Simulation summary

Be diffusion in the Rh bulk by PBEsol (remark: the same calculation in r2SCAN missed its lab check) => migration energy of the Be–vacancy pair on Rh sites 1.32 eV, migration barrier of the Be interstitial or interstitialcy 2.37 eV